formula; space group; case; theory; remark; result
amorphous SiO2 with 4.1 OH per nm²; -; "reaction O-H* + Ru(tmm)(CO)3 → O-Ru(CO)3(tmm·H)* (Ru(tmm)(CO)3 = tricarbonyl(trimethylenemethane)ruthenium) at a full inhibitor layer of (3-aminopropyl)triethoxysilane (bound by APTES + H* → SiC7H18NO2* + C2H6O; 1.4 per nm²), less one molecule per cell,, 1.45 nm² cell"; optB88-vdW//r2SCAN+rVV10; "not checked against measurements; one patch of a glass that a learned potential made; the slab has a lower form"; adsorbed-product state energy with respect to the isolated reactants -1.05 eV
orthorhombic hafnium oxide; No. 29; Mo(Hf), μi = μi(pure element) for every species; r2SCAN with HSE06 band edges; not checked against measurements; "defect formation energy E^f for a mid-gap Fermi level 5.82 eV; defect charge state q (EF at midgap) 0.00 e"
InGaZnO4 (amorphous, quench rate = 3 K/ps); -; O atom (bonded to 3 Ga at 1.86 to 2.10 Å), quenched, defect-free, sample ID 1; r2SCAN with semicore states; "such values missed their lab check; a learned potential made the glass"; ¹⁷O quadrupole coupling C_Q (eQV_zz/h) 4.82 MHz
Mo(110), with half a layer of O in threefold hollows (2×1), after adsorbing 10.7 Cl per nm²; -; reaction HCl(g) → Cl(surface) + 1/2 H2(g), 1.12 nm² cell; rev-vdW-DF2//r2SCAN+rVV10; "r2SCAN+rVV10 missed its lab check; a rebuilt layer, which a real surface needn't reach"; mean energy of reaction for building up this coverage from zero -0.69 eV
substitutional C at the Ta site 4.0 Å below the Al-terminated Al3Ta(110) surface; -; carbon relaxes away from the ideal site; r2SCAN+rVV10 on rescaled rev-vdW-DF2 geometries; the same calculation in rev-vdW-DF2 missed its lab check on pure metals; ΔE for host + CH4(g) → host with C in place of one Ta + 2 H2(g) + Ta(s) 4.96 eV
gaseous Sb(vinyl)3⁺; -; doublet, rearranged, cation of: trivinylantimony; ωB97X-D3(BJ); -; energy of zero-point vibrations 3.516 eV
CoSi2; Fm-3m; free-standing 3.07 nm thick (111) film, 30 atomic layers, both faces Si-terminated and cut 0.77 Å above the next Co layer, with 8.2 F atoms/nm² adsorbed in an ordered layer on the top face, 300 K, current along [10-1], by projection on atomic spheres; r2SCAN; -; "G_layer/G_total (ballistic, layer 6 from the top, Si) 0.9 %; G_layer/G_total (ballistic, layer 7 from the top, Si) 0.8 %; G_layer/G_total (ballistic, layer 8 from the top, Co) 6.7 %; G_layer/G_total (ballistic, layer 9 from the top, Si) 1.0 %; G_layer/G_total (ballistic, layer 10 from the top, Si) 0.9 %; G_layer/G_total (ballistic, layer 11 from the top, Co) 7.5 %"
adsorbate-free Si(001)-(2×1); -; reaction H2O(g) → OH* + H* (dissociative adsorption) at the two atoms of one dimer (bare Si and bare Si), 2.36 nm² simulation cell; transition-state theory on HSE06-D3(BJ)//r2SCAN+rVV10; r2SCAN+rVV10 missed its lab check on barriers; "log10 of the gas-surface reaction rate in s⁻¹ per free site at a reactant gas pressure of 1 Torr and 600 °C 4.9; log10 of the gas-surface reaction rate in s⁻¹ per free site at a reactant gas pressure of 1 Torr and 800 °C 4.4; log10 of the gas-surface reaction rate in s⁻¹ per free site at a reactant gas pressure of 1 Torr and 1000 °C 4.2; log10(k/s⁻¹) from the adsorbed state at 400 °C 10.2; log10(k/s⁻¹) from the adsorbed state at 600 °C 10.7; log10(k/s⁻¹) from the adsorbed state at 800 °C 11.1"
SiH3SiH2 adsorbed on Ru(0001) precovered with 2.5 acac per nm²; -; 1.59 nm² cell, acac: acetylacetonate; RPBE//rev-vdW-DF2; "the same calculation in rev-vdW-DF2 missed its lab check on clean surfaces; an adsorbate has partly split; an adsorbed state may be short-lived; the clean surface's cell may differ in width"; coverage-induced change in adsorption energy from the clean surface (positive if weaker) 0.84 eV
hydrogenated amorphous silicon carbonitride (SiCN:H) with 21% H (modelled as Si46N32C26H28); -; reaction Si-C + H2O → Si-OH + H-C of one molecule with one Si-C bond, at one 1.9 Å bond picked as typical, with the attacked Si bonded to 2 N and 2 C, and the leaving C to 2 H and 2 Si at angles of 107°, 110° and 112° to the bond; r2SCAN+rVV10; "barely checked against measurements; the glass is a bond-switching model; other bonds change too; this glass's gap and easiest reactions may be those of defects; probably about 0.2 eV too low, to judge by coupled cluster on molecules; includes the molecule's move from another atom, where it may react more easily"; transition-state energy above the molecule's lowest state beside the bond 1.48 eV
α-Al2O3(0001) (hydroxylated, bridging OH: 15.3 nm⁻²); -; "band of the skeletal bend at CH bonded to two C (mixed with the skeletal bend at C bonded to three C; one mode per cell) at the reacting site after the step O-H* + Hf(MeCp)2Me(OMe) → O-Hf(MeCp)2(OMe)* + CH4, slab model with a cell area of 1.4 nm²"; PBEsol; "not checked against measurements; the product may have lower forms; rough, from few k-points"; infrared band strength per cell, summed over the two in-plane axes 0.1 km/mol
clean Cu(111) surface; -; "reaction Hf(NMe2)4 → C8H23HfN4* + H* (by C-H scission; Hf(NMe2)4 = tetrakis(dimethylamido)hafnium) at a full inhibitor layer of pyrrole (bound by pyrrole → C4H4N* + ½ H2; 4.0 per nm²), less one molecule per cell,, 1.48 nm² periodic slab model"; optB88-vdW//r2SCAN+rVV10; not checked against measurements; "apparent activation energy relative to the separated reactants -0.50 eV; activation energy Ea referenced to the adsorbed state 0.86 eV; adsorbed-product state energy with respect to the isolated reactants -0.86 eV"
transition state in the aqueous cleavage of the Ti-O bond of Ti(OH)3-OSi(OH)3 (a cluster model of a silicate of Ti) by acid hydrolysis with H3O⁺; -; "3 further explicit waters, etchant at 1 mol/L, hydrolysis; at this point: Ti-O breaks"; B3LYP-D4/C-PCM; -; "d(Ti–O) for the bond to the leaving group 3.144 Å; absolute value of the imaginary frequency 58 cm⁻¹"
a bilayer of H-WSTe (S-W-Te from the bottom) on MoSe2 in AbA CbC stacking; -; sites lettered from the bottom, anions in capitals, strained to a common lattice; HSE06-D3(BJ) on r2SCAN+rVV10 geometries; not checked against measurements; Δφ (electrostatic potential in vacuum, above minus below) 1476.3 mV
the reaction Ti(C2H4)Br3* → TiBr3* + C2H4* on Al-terminated γ-TiAl(110); -; -; r2SCAN+rVV10//rev-vdW-DF2; "the same calculation in rev-vdW-DF2 missed its lab check; the slab's lower magnetic state isn't used"; activation energy (Ea) relative to the adsorbed reactant state 0.64 eV
wurtzite AlN doped with 16.7% B on the cation sites; -; (0001) layer biaxially strained by -2%, one quasi-random Al40B8N48 structure, one polar domain; r2SCAN; "not checked against measurements; linear only in small strains"; "31 component of the piezoelectric stress tensor e -0.74 C m⁻²; 15 component of the piezoelectric stress tensor e -0.37 C m⁻²; effective piezoelectric stress coefficient e31,f of a clamped film -0.57 C m⁻²"
amorphous oxide of In and Ga in the atomic ratio 3:1; -; "O atom (bonded to 3 In and 1 Ga; to 2 In and 1 Ga without the defect; 3.21 Å from the defect) at an O vacancy holding one H (charge -1; as H on metal; the missing O was bonded to 2 In and 1 Ga; nearest metals In at 2.0 Å, In at 2.0 Å, In at 3.4 Å, In at 3.4 Å and In at 3.5 Å)"; r2SCAN; "such values missed their lab check; a learned potential made the glass; metals trap two of the electrons, and in HSE06 such forms are almost never as stable as charge +1"; "¹⁷O quadrupole coupling C_Q (eQV_zz/h) -2.56 MHz; asymmetry ηQ of the quadrupole coupling tensor 0.85"
dissociation of adsorbed Al(CH3)2F into adsorbed Al(CH3)2 and F on W(110); -; -; rev-vdW-DF2; -; "aluminum-fluorine distance in the activated complex (bond being broken) 3.31 Å; ν‡ (magnitude of the imaginary frequency, fixed slab) 76 cm⁻¹; net Bader charge on the adsorbate in the activated complex -0.35 e; zero-point energy contribution to the forward activation barrier 0.00 eV"
the gas-phase ion-pair formation e⁻ + SiMe2(NCO) → SiMe2⁺ + NCO⁻ + e⁻; -; -; CCSD(T)//ωB97X-D3(BJ); not checked against measurements; thermochemical threshold Eth(0 K) 8.32 eV
H_i defect in amorphous In-Zn oxide, cation ratio In:Zn = 5:1; -; 174-atom supercell, sample 2, EF at the CBM, referenced to ½H2; HSE06 (relaxed in HSE06); "a learned potential made the glass; not checked against measurements"; "formation energy at the most stable site in charge state +1 -1.55 eV; E_form at the most stable site (q = -1, hydride only for q = -1) 1.20 eV; formation energy of a hydroxyl with two nearby trapped electrons at the most stable site in charge state -1 0.28 eV"
aqueous cleavage of the Si-N bond of Si(SiH3)(NH2)2-NHSiH3 (a cluster model of silicon-rich nitride) by H3PO4; -; 3 additional explicit water molecules, 1 M etchant, associative mechanism; ωB97M-V/SMD//B3LYP-D4; "this method missed its lab check; probably overstates the barrier, as another protonated group would leave first; ωB97M-V's Si-N barriers are far below those from measured etch rates"; "overall free-energy barrier ΔG‡ (25 °C, largest climb from the reactants or any earlier minimum) 67.9 kJ mol⁻¹; log10 of the Eyring rate constant per bond (s⁻¹) at 25 °C and 1 M etchant 0.9"